Calculated properties

Task: estimate the transition-state theory with Eckart tunneling on PBE0-D3(BJ)//ωB97X-D3(BJ) result for the bimolecular gas-phase exchange IrCl3 + SiH(CH3)3 → IrHCl2 + SiCl(CH3)3 (remark: not checked against measurements; in ωB97M-V at 300 °C it's limited by collisions, so only an upper bound; overstated, as the saddle lies below the reactants; strong spin-orbit coupling is left out).
Answer: log10 of the rate constant in cm³ molecule⁻¹ s⁻¹ (100 °C, high-pressure limit) -9.5, log10 of the rate constant in cm³ molecule⁻¹ s⁻¹ (200 °C, high-pressure limit) -9.5, log10 of the rate constant in cm³ molecule⁻¹ s⁻¹ (300 °C, high-pressure limit) -9.5 and log10 of the rate constant in cm³ molecule⁻¹ s⁻¹ (400 °C, high-pressure limit) -9.4

Q: What does transition-state theory with Eckart tunneling on ωB97M-V//ωB97X-D3(BJ) give for the gas-phase reaction Ru(dmpd)2 + Si(NH2)4 → Ru(dmpd)(NH2) + Si(NH2)3(CH(C(CH2)(CH3))2) (second reactant: a molecular model of an amino group; surface modeled: silicon nitride; dmpd: 2,4-dimethylpentadienyl) (remark: not checked against measurements; another of the model's groups binds in the highest saddle, which may lie too low; a lower saddle may exist)?
A: The log10 of the rate constant in cm³ molecule⁻¹ s⁻¹ (100 °C, high-pressure limit) is -41.1, the log10 of the rate constant in cm³ molecule⁻¹ s⁻¹ (200 °C, high-pressure limit) is -35.6, the log10 of the rate constant in cm³ molecule⁻¹ s⁻¹ (300 °C, high-pressure limit) is -32.2 and the log10 of the rate constant in cm³ molecule⁻¹ s⁻¹ (400 °C, high-pressure limit) is -29.8.

Task: estimate the transition-state theory with Eckart tunneling on ωB97M-V//ωB97X-D3(BJ) result for the gas-phase ligand exchange ZnCl2 + SiH2I2 → ZnClI + SiH2ClI (remark: not checked against measurements).
Answer: log10 of the rate constant in cm³ molecule⁻¹ s⁻¹ (100 °C, high-pressure limit) -19.7, log10 of the rate constant in cm³ molecule⁻¹ s⁻¹ (200 °C, high-pressure limit) -18.4, log10 of the rate constant in cm³ molecule⁻¹ s⁻¹ (300 °C, high-pressure limit) -17.6 and log10 of the rate constant in cm³ molecule⁻¹ s⁻¹ (400 °C, high-pressure limit) -17.0

Q: What does transition-state theory with Eckart tunneling on r2SCAN-D4//ωB97X-D3(BJ) give for the gas-phase ligand exchange SiH2I2 + Al(C2H5)3 → SiH2ICH2CH3 + Al(C2H5)2I (remark: not checked against measurements)?
A: The log10 of the rate constant in cm³ molecule⁻¹ s⁻¹ (100 °C, high-pressure limit) is -23.4, the log10 of the rate constant in cm³ molecule⁻¹ s⁻¹ (200 °C, high-pressure limit) is -21.9, the log10 of the rate constant in cm³ molecule⁻¹ s⁻¹ (300 °C, high-pressure limit) is -20.9 and the log10 of the rate constant in cm³ molecule⁻¹ s⁻¹ (400 °C, high-pressure limit) is -20.1.

Q: What does transition-state theory with Eckart tunneling on PW6B95-D3(BJ)//ωB97X-D3(BJ) give for the protonolysis reaction Si(CH3)4(g) + CH3OH(g) → Si(CH3)3(OCH3)(g) + CH4(g) (remark: the same calculation in ωB97M-V missed its lab check on rates)?
A: The log10 of the rate constant in cm³ molecule⁻¹ s⁻¹ (100 °C, high-pressure limit) is -40.2, the log10 of the rate constant in cm³ molecule⁻¹ s⁻¹ (200 °C, high-pressure limit) is -34.6, the log10 of the rate constant in cm³ molecule⁻¹ s⁻¹ (300 °C, high-pressure limit) is -30.9 and the log10 of the rate constant in cm³ molecule⁻¹ s⁻¹ (400 °C, high-pressure limit) is -28.3.

Q: What does transition-state theory with Eckart tunneling on r2SCAN-D4//ωB97X-D3(BJ) give for the gas-phase oxidative addition of CH4 to RhCl3 to form RhH(CH3)Cl3 (remark: the same calculation in ωB97M-V missed its lab check on rates; a ground state's spin is unsure; a lower saddle may exist; needs a change of spin, so may be far slower; may be far slower at low pressure; a path in another spin may be far faster)?
A: The log10 of the rate constant in cm³ molecule⁻¹ s⁻¹ (100 °C, triplet path, high-pressure limit) is -19.5, the log10 of the rate constant in cm³ molecule⁻¹ s⁻¹ (200 °C, triplet path, high-pressure limit) is -17.9, the log10 of the rate constant in cm³ molecule⁻¹ s⁻¹ (300 °C, triplet path, high-pressure limit) is -16.8 and the log10 of the rate constant in cm³ molecule⁻¹ s⁻¹ (400 °C, triplet path, high-pressure limit) is -16.0.

Task: estimate the transition-state theory with Eckart tunneling on ωB97M-V//ωB97X-D3(BJ) result for the gas-phase ligand exchange Rh(Me-amd)(CO)2 + GeH4 → RhH(CO)2 + GeH3N(C(CH3)(NCH3))(CH3) (Me-amd: N,N'-dimethylacetamidinate) (remark: not checked against measurements).
Answer: log10 of the rate constant in cm³ molecule⁻¹ s⁻¹ (100 °C, high-pressure limit) -23.5, log10 of the rate constant in cm³ molecule⁻¹ s⁻¹ (200 °C, high-pressure limit) -20.7, log10 of the rate constant in cm³ molecule⁻¹ s⁻¹ (300 °C, high-pressure limit) -19.4 and log10 of the rate constant in cm³ molecule⁻¹ s⁻¹ (400 °C, high-pressure limit) -18.5

Task: estimate the transition-state theory with Eckart tunneling on PW6B95-D3(BJ)//ωB97X-D3(BJ) result for the gas-phase protolysis SiH(N(CH3)2)3 + CH3OH → SiH(N(CH3)2)2(OCH3) + HN(CH3)2 (remark: the same calculation in ωB97M-V missed its lab check on rates).
Answer: log10 of the rate constant in cm³ molecule⁻¹ s⁻¹ (100 °C, high-pressure limit) -24.0, log10 of the rate constant in cm³ molecule⁻¹ s⁻¹ (200 °C, high-pressure limit) -22.1, log10 of the rate constant in cm³ molecule⁻¹ s⁻¹ (300 °C, high-pressure limit) -20.9 and log10 of the rate constant in cm³ molecule⁻¹ s⁻¹ (400 °C, high-pressure limit) -19.9

Q: What does transition-state theory with Eckart tunneling on PW6B95-D3(BJ)//ωB97X-D3(BJ) give for the bimolecular gas-phase exchange RhCl(PF3)2 + SiH(CH3)3 → RhH(PF3)2 + SiCl(CH3)3 (remark: not checked against measurements; one step's saddle wasn't found in DFT; overstated, as the saddle lies below the reactants)?
A: The log10 of the rate constant in cm³ molecule⁻¹ s⁻¹ (100 °C, high-pressure limit) is -9.5, the log10 of the rate constant in cm³ molecule⁻¹ s⁻¹ (200 °C, high-pressure limit) is -9.7, the log10 of the rate constant in cm³ molecule⁻¹ s⁻¹ (300 °C, high-pressure limit) is -10.4 and the log10 of the rate constant in cm³ molecule⁻¹ s⁻¹ (400 °C, high-pressure limit) is -11.1.

Task: estimate the transition-state theory with Eckart tunneling on r2SCAN-D4//ωB97X-D3(BJ) result for the protonolysis reaction Sn(CH3O)3Cl(g) + CH3OH(g) → Sn(CH3O)4(g) + HCl(g) (remark: the same calculation in ωB97M-V missed its lab check on rates).
Answer: log10 of the rate constant in cm³ molecule⁻¹ s⁻¹ (100 °C, high-pressure limit) -19.4, log10 of the rate constant in cm³ molecule⁻¹ s⁻¹ (200 °C, high-pressure limit) -18.0, log10 of the rate constant in cm³ molecule⁻¹ s⁻¹ (300 °C, high-pressure limit) -17.2 and log10 of the rate constant in cm³ molecule⁻¹ s⁻¹ (400 °C, high-pressure limit) -16.8

Task: estimate the transition-state theory with Eckart tunneling on r2SCAN-D4//ωB97X-D3(BJ) result for the vapor-phase reaction between the acetylacetonato complex Cu(acac) and H2O yielding CuH(acac)(OH) (acac: acetylacetonate) (remark: the same calculation in ωB97M-V missed its lab check on rates; in ωB97M-V at 300 °C it's limited by the product's own Gibbs energy, so only an upper bound; a species has a lower, rearranged form; may be far slower at low pressure).
Answer: log10 of the rate constant in cm³ molecule⁻¹ s⁻¹ (100 °C, high-pressure limit) -18.1, log10 of the rate constant in cm³ molecule⁻¹ s⁻¹ (200 °C, high-pressure limit) -17.0, log10 of the rate constant in cm³ molecule⁻¹ s⁻¹ (300 °C, high-pressure limit) -16.3 and log10 of the rate constant in cm³ molecule⁻¹ s⁻¹ (400 °C, high-pressure limit) -15.8

Q: What does transition-state theory with Eckart tunneling on PBE0-D3(BJ)//ωB97X-D3(BJ) give for the bimolecular gas-phase exchange ReF6 + Al(CH3)2Cl → ReClF5 + Al(CH3)2F (remark: not checked against measurements; overstated, as the saddle lies below the reactants; strong spin-orbit coupling is left out)?
A: The log10 of the rate constant in cm³ molecule⁻¹ s⁻¹ (100 °C, high-pressure limit) is -16.5, the log10 of the rate constant in cm³ molecule⁻¹ s⁻¹ (200 °C, high-pressure limit) is -16.3, the log10 of the rate constant in cm³ molecule⁻¹ s⁻¹ (300 °C, high-pressure limit) is -16.1 and the log10 of the rate constant in cm³ molecule⁻¹ s⁻¹ (400 °C, high-pressure limit) is -15.9.

Task: estimate the transition-state theory with Eckart tunneling on PW6B95-D3(BJ)//ωB97X-D3(BJ) result for the gas-phase reaction between MoO2Cl2 and GeH2 yielding the insertion product MoO2(GeH2Cl)Cl (remark: the same calculation in ωB97M-V missed its lab check on rates; in ωB97M-V at 300 °C it's limited by collisions, so only an upper bound; overstated, as the saddle lies below the reactants; may be far slower at low pressure).
Answer: log10 of the rate constant in cm³ molecule⁻¹ s⁻¹ (100 °C, high-pressure limit) -9.5, log10 of the rate constant in cm³ molecule⁻¹ s⁻¹ (200 °C, high-pressure limit) -9.5, log10 of the rate constant in cm³ molecule⁻¹ s⁻¹ (300 °C, high-pressure limit) -9.4 and log10 of the rate constant in cm³ molecule⁻¹ s⁻¹ (400 °C, high-pressure limit) -9.4

Task: estimate the transition-state theory with Eckart tunneling on CCSD(T)//ωB97X-D3(BJ) result for the protonolysis reaction BCl3(g) + (CH3)3CNH2(g) → BCl2NHC(CH3)3(g) + HCl(g) (remark: the same calculation in ωB97M-V missed its lab check on rates).
Answer: log10 of the rate constant in cm³ molecule⁻¹ s⁻¹ (100 °C, high-pressure limit) -16.0, log10 of the rate constant in cm³ molecule⁻¹ s⁻¹ (200 °C, high-pressure limit) -15.7, log10 of the rate constant in cm³ molecule⁻¹ s⁻¹ (300 °C, high-pressure limit) -15.6 and log10 of the rate constant in cm³ molecule⁻¹ s⁻¹ (400 °C, high-pressure limit) -15.4

Q: What does transition-state theory with Eckart tunneling on r2SCAN-D4//ωB97X-D3(BJ) (ωB97X-V for some structures) give for the gas-phase silylation reaction NiCl2 + SiH2Cl2 → Ni(SiHCl2)Cl + HCl (remark: not checked against measurements; needs a change of spin, so may be far slower; another path, which needs no crossing of spins, may set the rate)?
A: The log10 of the rate constant in cm³ molecule⁻¹ s⁻¹ (100 °C, singlet path, high-pressure limit) is -20.4, the log10 of the rate constant in cm³ molecule⁻¹ s⁻¹ (200 °C, singlet path, high-pressure limit) is -18.1, the log10 of the rate constant in cm³ molecule⁻¹ s⁻¹ (300 °C, singlet path, high-pressure limit) is -16.6 and the log10 of the rate constant in cm³ molecule⁻¹ s⁻¹ (400 °C, singlet path, high-pressure limit) is -15.6.

Q: What does transition-state theory with Eckart tunneling on ωB97M-V//ωB97X-D3(BJ) give for the bimolecular gas-phase exchange TaH2Br3 + SiH4 → TaH3Br2 + SiH3Br (remark: not checked against measurements)?
A: The log10 of the rate constant in cm³ molecule⁻¹ s⁻¹ (100 °C, high-pressure limit) is -24.6, the log10 of the rate constant in cm³ molecule⁻¹ s⁻¹ (200 °C, high-pressure limit) is -22.2, the log10 of the rate constant in cm³ molecule⁻¹ s⁻¹ (300 °C, high-pressure limit) is -20.6 and the log10 of the rate constant in cm³ molecule⁻¹ s⁻¹ (400 °C, high-pressure limit) is -19.5.

Q: What does transition-state theory with Eckart tunneling on PW6B95-D3(BJ)//ωB97X-D3(BJ) give for the gas-phase ligand exchange SiBr4 + Al(N(CH3)2)3 → SiBr3N(CH3)2 + Al(N(CH3)2)2Br (remark: not checked against measurements)?
A: The log10 of the rate constant in cm³ molecule⁻¹ s⁻¹ (100 °C, high-pressure limit) is -16.6, the log10 of the rate constant in cm³ molecule⁻¹ s⁻¹ (200 °C, high-pressure limit) is -16.5, the log10 of the rate constant in cm³ molecule⁻¹ s⁻¹ (300 °C, high-pressure limit) is -16.3 and the log10 of the rate constant in cm³ molecule⁻¹ s⁻¹ (400 °C, high-pressure limit) is -16.2.

Task: estimate the transition-state theory with Eckart tunneling on ωB97M-V//ωB97X-D3(BJ) result for the gas-phase reaction between WF6 and SiHCl yielding the insertion product W(SiHClF)F5 (remark: this method missed its lab check on rates; may be far slower at low pressure).
Answer: log10 of the rate constant in cm³ molecule⁻¹ s⁻¹ (100 °C, high-pressure limit) -17.7, log10 of the rate constant in cm³ molecule⁻¹ s⁻¹ (200 °C, high-pressure limit) -16.8, log10 of the rate constant in cm³ molecule⁻¹ s⁻¹ (300 °C, high-pressure limit) -16.2 and log10 of the rate constant in cm³ molecule⁻¹ s⁻¹ (400 °C, high-pressure limit) -15.8

Q: What does transition-state theory with Eckart tunneling on ωB97M-V//ωB97X-D3(BJ) give for the gas-phase ligand exchange HfI4 + SiH(CH3)3 → HfHI3 + SiI(CH3)3 (remark: not checked against measurements)?
A: The log10 of the rate constant in cm³ molecule⁻¹ s⁻¹ (100 °C, high-pressure limit) is -27.9, the log10 of the rate constant in cm³ molecule⁻¹ s⁻¹ (200 °C, high-pressure limit) is -25.2, the log10 of the rate constant in cm³ molecule⁻¹ s⁻¹ (300 °C, high-pressure limit) is -23.4 and the log10 of the rate constant in cm³ molecule⁻¹ s⁻¹ (400 °C, high-pressure limit) is -22.1.

Q: What does transition-state theory with Eckart tunneling on ωB97M-V//ωB97X-D3(BJ) give for the bimolecular gas-phase exchange CrO2Cl2 + SiH2I2 → CrO2ClI + SiH2ClI (remark: not checked against measurements)?
A: The log10 of the rate constant in cm³ molecule⁻¹ s⁻¹ (100 °C, high-pressure limit) is -30.0, the log10 of the rate constant in cm³ molecule⁻¹ s⁻¹ (200 °C, high-pressure limit) is -26.9, the log10 of the rate constant in cm³ molecule⁻¹ s⁻¹ (300 °C, high-pressure limit) is -24.9 and the log10 of the rate constant in cm³ molecule⁻¹ s⁻¹ (400 °C, high-pressure limit) is -23.4.

Task: estimate the transition-state theory with Eckart tunneling on CCSD(T)//ωB97X-D3(BJ) result for the bimolecular gas-phase exchange SiH(OCH3)3 + SiH4 → SiH2(OCH3)2 + SiH3OCH3 (remark: not checked against measurements; part of the path wasn't followed, so the barrier may be higher).
Answer: log10 of the rate constant in cm³ molecule⁻¹ s⁻¹ (100 °C, high-pressure limit) -30.2, log10 of the rate constant in cm³ molecule⁻¹ s⁻¹ (200 °C, high-pressure limit) -26.8, log10 of the rate constant in cm³ molecule⁻¹ s⁻¹ (300 °C, high-pressure limit) -24.5 and log10 of the rate constant in cm³ molecule⁻¹ s⁻¹ (400 °C, high-pressure limit) -22.9

Q: What does transition-state theory with Eckart tunneling on PW6B95-D3(BJ)//ωB97X-D3(BJ) give for the protonolysis reaction Ta(CH3)3Cl2(g) + CH3OH(g) → Ta(CH3O)(CH3)2Cl2(g) + CH4(g) (remark: the same calculation in ωB97M-V missed its lab check on rates)?
A: The log10 of the rate constant in cm³ molecule⁻¹ s⁻¹ (100 °C, high-pressure limit) is -19.5, the log10 of the rate constant in cm³ molecule⁻¹ s⁻¹ (200 °C, high-pressure limit) is -18.6, the log10 of the rate constant in cm³ molecule⁻¹ s⁻¹ (300 °C, high-pressure limit) is -17.9 and the log10 of the rate constant in cm³ molecule⁻¹ s⁻¹ (400 °C, high-pressure limit) is -17.3.

Q: What does transition-state theory with Eckart tunneling on CCSD(T)//ωB97X-D3(BJ) give for the gas-phase ligand exchange GeH2Cl2 + BH3 → GeH3Cl + BH2Cl (remark: not checked against measurements; its basis overbinds saddles with such heavy atoms, so the barrier is probably too low)?
A: The log10 of the rate constant in cm³ molecule⁻¹ s⁻¹ (100 °C, high-pressure limit) is -19.4, the log10 of the rate constant in cm³ molecule⁻¹ s⁻¹ (200 °C, high-pressure limit) is -18.0, the log10 of the rate constant in cm³ molecule⁻¹ s⁻¹ (300 °C, high-pressure limit) is -17.2 and the log10 of the rate constant in cm³ molecule⁻¹ s⁻¹ (400 °C, high-pressure limit) is -16.5.

Q: What does transition-state theory with Eckart tunneling on PBE0-D3(BJ)//ωB97X-D3(BJ) give for the gas-phase protolysis of cyclopentadienylindium(I) with N2H4 to In(NH2NH) + CpH (remark: the same calculation in ωB97M-V missed its lab check on rates)?
A: The log10 of the rate constant in cm³ molecule⁻¹ s⁻¹ (100 °C, high-pressure limit) is -26.8, the log10 of the rate constant in cm³ molecule⁻¹ s⁻¹ (200 °C, high-pressure limit) is -24.0, the log10 of the rate constant in cm³ molecule⁻¹ s⁻¹ (300 °C, high-pressure limit) is -22.1 and the log10 of the rate constant in cm³ molecule⁻¹ s⁻¹ (400 °C, high-pressure limit) is -20.8.